{"formula": "CmZn3As3", "sg": "R-3", "xc": "r2SCAN", "zinc electric field gradient (Vzz) [×10²¹ V/m²]": -1.27, "EFG asymmetry parameter η at the Zn site": 0.95, "Zn quadrupolar coupling constant CQ (absolute value) [MHz]": 3.76, "highest Zn NQR frequency [MHz]": 1.00, "arsenic electric field gradient (Vzz) [×10²¹ V/m²]": 3.97, "EFG asymmetry parameter η at the As site": 0.48}
{"formula": "TaV6Al", "sg": "Amm2", "xc": "r2SCAN", "tantalum electric field gradient (Vzz) [×10²¹ V/m²]": 12.2, "EFG asymmetry parameter η at the Ta site": 0.63, "Ta quadrupolar coupling constant CQ (absolute value) [MHz]": 933, "highest Ta NQR frequency [MHz]": 192, "aluminum electric field gradient (Vzz) [×10²¹ V/m²]": -0.96, "EFG asymmetry parameter η at the Al site": 0.15}
{"formula": "Rb2PbHBr5", "sg": "Cmc21, no. 36", "xc": "r2SCAN+rVV10", "lead electric field gradient (Vzz) [×10²¹ V/m²]": -16.3, "EFG asymmetry parameter η at the Pb site": 0.43, "hydrogen electric field gradient (Vzz) [×10²¹ V/m²]": 1.73, "EFG asymmetry parameter η at the H site": 0.03, "H quadrupolar coupling constant CQ (absolute value) [MHz]": 0.119, "highest H NQR frequency [MHz]": 0.090}
{"formula": "Mg3AgAl3Ge2 (magnesium silver aluminum germanide)", "sg": "P-62m, no. 189", "xc": "r2SCAN", "magnesium electric field gradient (Vzz) [×10²¹ V/m²]": -0.39, "EFG asymmetry parameter η at the Mg site": 0.55, "Mg quadrupolar coupling constant CQ (absolute value) [MHz]": 1.88, "highest Mg NQR frequency [MHz]": 0.535, "aluminum electric field gradient (Vzz) [×10²¹ V/m²]": 0.63, "EFG asymmetry parameter η at the Al site": 0.83}
{"formula": "In3SI7", "sg": "P3m1, no. 156", "xc": "r2SCAN+rVV10", "indium electric field gradient (Vzz) [×10²¹ V/m²]": -3.02, "EFG asymmetry parameter η at the In site": 0.12, "In quadrupolar coupling constant CQ (absolute value) [MHz]": 56.4, "highest In NQR frequency [MHz]": 9.38, "sulfur electric field gradient (Vzz) [×10²¹ V/m²]": -6.81, "EFG asymmetry parameter η at the S site": 0.00}
{"formula": "intermetallic Ca3PdAu3", "sg": "C2/m, no. 12", "xc": "r2SCAN", "palladium electric field gradient (Vzz) [×10²¹ V/m²]": -5.25, "EFG asymmetry parameter η at the Pd site": 0.96, "Pd quadrupolar coupling constant CQ (absolute value) [MHz]": 83.8, "highest Pd NQR frequency [MHz]": 22.3}
{"formula": "NaSH", "sg": "P21/m, no. 11", "xc": "r2SCAN", "sodium electric field gradient (Vzz) [×10²¹ V/m²]": -0.085, "EFG asymmetry parameter η at the Na site": 0.37, "Na quadrupolar coupling constant CQ (absolute value) [MHz]": 0.213, "highest Na NQR frequency [MHz]": 0.109, "hydrogen electric field gradient (Vzz) [×10²¹ V/m²]": 2.20, "EFG asymmetry parameter η at the H site": 0.01}
{"formula": "ZnNi2F6", "sg": "P42/mnm", "xc": "r2SCAN+U", "zinc electric field gradient (Vzz) [×10²¹ V/m²]": 1.91, "EFG asymmetry parameter η at the Zn site": 0.19, "Zn quadrupolar coupling constant CQ (absolute value) [MHz]": 5.65, "highest Zn NQR frequency [MHz]": 1.68, "nickel electric field gradient (Vzz) [×10²¹ V/m²]": -0.97, "EFG asymmetry parameter η at the Ni site": 0.13}
{"formula": "BaLaRu2Ge2 (barium lanthanum ruthenium germanide)", "sg": "P4mm, no. 99", "xc": "r2SCAN", "barium electric field gradient (Vzz) [×10²¹ V/m²]": -7.87, "EFG asymmetry parameter η at the Ba site": 0.00, "Ba quadrupolar coupling constant CQ (absolute value) [MHz]": 44.9, "highest Ba NQR frequency [MHz]": 22.5, "lanthanum electric field gradient (Vzz) [×10²¹ V/m²]": 4.20, "EFG asymmetry parameter η at the La site": 0.00}
{"formula": "intermetallic Sr3In2Sn2", "sg": "Immm, no. 71", "xc": "r2SCAN", "indium electric field gradient (Vzz) [×10²¹ V/m²]": -3.91, "EFG asymmetry parameter η at the In site": 0.33, "In quadrupolar coupling constant CQ (absolute value) [MHz]": 72.9, "highest In NQR frequency [MHz]": 12.0, "tin electric field gradient (Vzz) [×10²¹ V/m²]": -9.08, "EFG asymmetry parameter η at the Sn site": 0.27}
{"formula": "TlTiSbO6", "sg": "P312, no. 149", "xc": "r2SCAN", "antimony electric field gradient (Vzz) [×10²¹ V/m²]": 3.59, "EFG asymmetry parameter η at the Sb site": 0.00, "Sb quadrupolar coupling constant CQ (absolute value) [MHz]": 47.1, "highest Sb NQR frequency [MHz]": 14.1, "oxygen electric field gradient (Vzz) [×10²¹ V/m²]": -7.77, "EFG asymmetry parameter η at the O site": 0.94}
{"formula": "intermetallic Mg14CrSn", "sg": "Amm2, no. 38", "xc": "r2SCAN", "chromium electric field gradient (Vzz) [×10²¹ V/m²]": 0.52, "EFG asymmetry parameter η at the Cr site": 0.63, "Cr quadrupolar coupling constant CQ (absolute value) [MHz]": 1.90, "highest Cr NQR frequency [MHz]": 1.01, "tin electric field gradient (Vzz) [×10²¹ V/m²]": 3.78, "EFG asymmetry parameter η at the Sn site": 0.29}
{"formula": "Ca2CoNi2As3 (calcium cobalt nickel arsenide)", "sg": "Immm, no. 71", "xc": "r2SCAN", "cobalt electric field gradient (Vzz) [×10²¹ V/m²]": -2.86, "EFG asymmetry parameter η at the Co site": 0.13, "Co quadrupolar coupling constant CQ (absolute value) [MHz]": 29.0, "highest Co NQR frequency [MHz]": 6.21}
{"formula": "C40H28N2NiO6", "sg": "P-1, no. 2", "xc": "r2SCAN+rVV10", "nitrogen electric field gradient (Vzz) [×10²¹ V/m²]": -7.37, "EFG asymmetry parameter η at the N site": 0.27, "N quadrupolar coupling constant CQ (absolute value) [MHz]": 3.64, "highest N NQR frequency [MHz]": 2.97, "nickel electric field gradient (Vzz) [×10²¹ V/m²]": -1.92, "EFG asymmetry parameter η at the Ni site": 0.52}
{"formula": "intermetallic Ca2MgAu2", "sg": "P4/mbm, no. 127", "xc": "r2SCAN", "calcium electric field gradient (Vzz) [×10²¹ V/m²]": 1.57, "EFG asymmetry parameter η at the Ca site": 0.64, "Ca quadrupolar coupling constant CQ (absolute value) [MHz]": 1.55, "highest Ca NQR frequency [MHz]": 0.318, "magnesium electric field gradient (Vzz) [×10²¹ V/m²]": 1.17, "EFG asymmetry parameter η at the Mg site": 0.00}
{"formula": "CaPd6Bi", "sg": "P4/mmm", "xc": "r2SCAN", "calcium electric field gradient (Vzz) [×10²¹ V/m²]": -0.63, "EFG asymmetry parameter η at the Ca site": 0.00, "Ca quadrupolar coupling constant CQ (absolute value) [MHz]": 0.622, "highest Ca NQR frequency [MHz]": 0.133, "bismuth electric field gradient (Vzz) [×10²¹ V/m²]": 4.41, "EFG asymmetry parameter η at the Bi site": 0.00}
{"formula": "C6H8KN5O2", "sg": "C2/c", "xc": "r2SCAN+rVV10", "potassium electric field gradient (Vzz) [×10²¹ V/m²]": -1.61, "EFG asymmetry parameter η at the K site": 0.81, "K quadrupolar coupling constant CQ (absolute value) [MHz]": 2.34, "highest K NQR frequency [MHz]": 1.29, "oxygen electric field gradient (Vzz) [×10²¹ V/m²]": -12.6, "EFG asymmetry parameter η at the O site": 0.86}
{"formula": "CaRhAs", "sg": "I4/mmm", "xc": "r2SCAN", "arsenic electric field gradient (Vzz) [×10²¹ V/m²]": 1.27, "EFG asymmetry parameter η at the As site": 0.00, "As quadrupolar coupling constant CQ (absolute value) [MHz]": 9.57, "highest As NQR frequency [MHz]": 4.79}
{"formula": "NaCa2PuO6 (sodium calcium plutonium oxide)", "sg": "P21/c, no. 14", "xc": "r2SCAN+U", "sodium electric field gradient (Vzz) [×10²¹ V/m²]": -0.91, "EFG asymmetry parameter η at the Na site": 0.87, "Na quadrupolar coupling constant CQ (absolute value) [MHz]": 2.30, "highest Na NQR frequency [MHz]": 1.29, "calcium electric field gradient (Vzz) [×10²¹ V/m²]": 3.11, "EFG asymmetry parameter η at the Ca site": 0.72}
{"formula": "intermetallic Eu2Tl3In", "sg": "P3m1, no. 156", "xc": "r2SCAN", "indium electric field gradient (Vzz) [×10²¹ V/m²]": 3.79, "EFG asymmetry parameter η at the In site": 0.08, "In quadrupolar coupling constant CQ (absolute value) [MHz]": 70.7, "highest In NQR frequency [MHz]": 11.8}
{"formula": "MgRh2P2", "sg": "I4/mmm", "xc": "r2SCAN", "phosphorus electric field gradient (Vzz) [×10²¹ V/m²]": 0.60, "EFG asymmetry parameter η at the P site": 0.00}
{"formula": "SnGeO3", "sg": "R-3, no. 148", "xc": "r2SCAN+rVV10", "tin electric field gradient (Vzz) [×10²¹ V/m²]": -24.1, "EFG asymmetry parameter η at the Sn site": 0.00, "germanium electric field gradient (Vzz) [×10²¹ V/m²]": 1.63, "EFG asymmetry parameter η at the Ge site": 0.00, "Ge quadrupolar coupling constant CQ (absolute value) [MHz]": 7.71, "highest Ge NQR frequency [MHz]": 1.28}
{"formula": "BaLa2Cr2TiO9", "sg": "Cmmm, no. 65", "xc": "r2SCAN+U", "barium electric field gradient (Vzz) [×10²¹ V/m²]": -3.41, "EFG asymmetry parameter η at the Ba site": 0.20, "Ba quadrupolar coupling constant CQ (absolute value) [MHz]": 19.5, "highest Ba NQR frequency [MHz]": 9.80, "lanthanum electric field gradient (Vzz) [×10²¹ V/m²]": 3.17, "EFG asymmetry parameter η at the La site": 0.68}
{"formula": "KCdCoCl5 (potassium cadmium cobalt chloride)", "sg": "C2/c, no. 15", "xc": "r2SCAN+U+rVV10", "cobalt electric field gradient (Vzz) [×10²¹ V/m²]": -1.83, "EFG asymmetry parameter η at the Co site": 0.87, "Co quadrupolar coupling constant CQ (absolute value) [MHz]": 18.6, "highest Co NQR frequency [MHz]": 3.66}